Simulation summary

(010) Sr$_8$RhAu$_2$ surface (space group C2/m), 9.6 Å slab by rev-vdW-DF2 → density of states N(E) averaged over approximately E$_F$ ± 0.2 eV 0.601 states/eV per atom
(100) Fe$_2$TlS$_2$ surface (space group I4/mmm), 7.3 Å slab by DFT (PBEsol) → density of states N(E) averaged over approximately E$_F$ ± 0.2 eV 0.609 states/eV per atom
Sc2Sb (space group P4/nmm), (101) surface, 14.7 Å film by hybrid DFT (HSE06) → density of states N(E) averaged over approximately E$_F$ ± 0.2 eV 0.717 states/eV per atom
Ag8Cu (space group P-31m), (0001) surface, 6.9 Å film by DFT (PBEsol) (remark: doubtful) → density of states N(E) averaged over approximately E$_F$ ± 0.2 eV 0.260 states/eV per atom
(110) Hf$_2$Pt$_3$Pd surface (space group P4mm), 9.7 Å slab by r2SCAN+SOC (remark: doubtful) → density of states N(E) averaged over approximately E$_F$ ± 0.2 eV 0.362 states/eV per atom
Cu$_2$P, slab cut parallel to the (111) plane, ~12 Å thick, outermost Cu replaced by Ir by DFT (PBEsol) → density of states N(E) averaged over approximately E$_F$ ± 0.2 eV 0.506 states/eV per atom
(100) La$_4$CoTe$_2$ surface (space group I4/mmm), 12.1 Å slab by WC → density of states N(E) averaged over approximately E$_F$ ± 0.2 eV 1.055 states/eV per atom
LaYAgAl (space group P4mm), (110) surface, 10.1 Å film by DFT (PBEsol) → density of states N(E) averaged over approximately E$_F$ ± 0.2 eV 0.952 states/eV per atom
(0001) Mg$_3$Ni$_2$In$_2$ surface (space group R$\bar{3}$m), 13.9 Å slab by DFT (PBEsol) → density of states N(E) averaged over approximately E$_F$ ± 0.2 eV 0.395 states/eV per atom
(10$\bar{1}$0) TaAu$_5$ surface (space group P$\bar{6}$2m), 12.8 Å slab by r2SCAN+SOC → density of states N(E) averaged over approximately E$_F$ ± 0.2 eV 0.575 states/eV per atom
(100) PtNi$_4$Cu$_4$ surface (space group I4/mmm), 7.6 Å slab by DFT-LDA → density of states N(E) averaged over approximately E$_F$ ± 0.2 eV 1.262 states/eV per atom, spin polarisation of the electronic states near the Fermi level -53.36 %, maximum atom-resolved spin moment 0.565 Bohr magnetons
PtV$_2$Se$_6$ (space group C2/m), two-dimensional structure, 2 layers thick by HSE06+D3(BJ) → density of states N(E) averaged over approximately E$_F$ ± 0.2 eV 0.187 states/eV per atom, spin polarisation of the electronic states near the Fermi level 73.38 %, maximum atom-resolved spin moment 1.460 Bohr magnetons